Simulation summary

Calculations on an O atom (neighbours Ga at 1.91 Å (which has 5 O), Zn at 2.01 Å (4 O), Zn at 2.03 Å (4 O), Zn at 2.19 Å (5 O)) in low-density a-InGaZnO<sub>4</sub> (ρ = 5.53 g/cm³) (quenched, defect-free, sample ID 5) with HSE06 ΔSCF on r²SCAN geometries (remark: not checked against measurements; a learned potential made the glass) yield an E<sub>B</sub>(O 1s) − ⟨E<sub>B</sub>(O 1s, defect-free film)⟩ of 0.11 eV.

Calculations on B<sub>Si</sub>-Na<sub>i</sub> in alpha-quartz silicon(IV) oxide (charge 0, atom: O with 1 B at 1.51 Å, 1 Si at 1.60 Å and 1 Na at 2.20 Å, 1.5 Å from the defect) with PBEsol ΔSCF on r²SCAN geometries (remark: such values missed their lab check) yield an E<sub>B</sub>(O 1s) − E<sub>B</sub>(O 1s, perfect crystal) of -0.81 eV.